DFT results

cubic Ag3VSe4 [P-43m] by r2SCAN => shear modulus G 8 GPa, tensile modulus 21 GPa
C14 HfAl2(21-30) surface [P63/mmc] by PBEsol => workfunction 4.09 eV
rhombohedral Co7Si18(0001) surface [R-3m], slab: large by learned potential, on a structure that it relaxed and DFT didn't => E_ads(H) from an ML potential on its own relaxed geometry without DFT relaxation -0.80 eV, E_ads(S) from an ML potential on its own relaxed geometry without DFT relaxation -1.35 eV, E_ads(H) − E_ads(S) from an MLIP (MLIP-relaxed structure, no DFT relaxation) 0.56 eV
monoclinic KSc5Hf2Se12 [C2/m] by r²SCAN+rVV10 => incompressibility 32 GPa
hexagonal Sc3Ti2B4N3 [P63mc] by r2SCAN => incompressibility 231 GPa
chalcopyrite AgAlS2 by HSE06 => magnetic moment per atom 0.00 μ_B/atom
cubic Ni8GaSi15 [F-43m] by r2SCAN => average volume per atom 13.1 Å³ per atom
monoclinic CuAlTe2 [P21/c] by r²SCAN+rVV10 => E_f -0.28 eV per atom